1. chalcopyrite zinc silicon arsenide: evGW0@r2SCAN calculated smallest direct gap 1.685 eV; vs measured: smallest direct gap 2.12 eV (300 K, reflectance spectra)
2. Ru2WSi [P4/mmm, tetragonal]: PET-MAD-S 1.6 (machine-learned potential) shear modulus (Hill average) 120.4 GPa, Young's modulus (Hill average) 312.1 GPa, elastic constant C11 431.7 GPa, elastic constant C12 134.9 GPa, elastic constant C13 186.4 GPa, elastic constant C33 416.5 GPa
3. In5P2As2Sb [Cm], +1.6% uniaxial strain along [100]: r²SCAN volume 28.8 Å³/atom
4. Al4Si [I4/m, tetragonal]: TPSS energy of formation 0.07 eV/atom
5. CoRhReSi [F-43m, cubic]: HISS elastic constant C44 102.3 GPa, largest spin moment on one atom 2.177 μB, Poisson's ratio (Hill average) 0.363, longitudinal speed of sound in a polycrystal 5.438 km/s, transverse speed of sound in a polycrystal 2.525 km/s, elastic Debye temperature 357.1 K
6. Pd3Na2O4 [Immm, orthorhombic], under uniaxial strain of +1% in the [001] direction: MACE-MPA-0 (machine-learned potential) (remark: without LO-TO splitting) top optical phonon 519 cm-1
7. GaAlB2P4 [Amm2], -1% biaxial strain in the (001) plane: HSE calculated smallest direct gap 1.432 eV, energy relative to the unstrained cell 2.308 meV/atom, mean in-plane stress, positive in tension -2.385 GPa
8. Zn3GaAlO6 [R3m]: HSE mean electron mass 0.29 m_e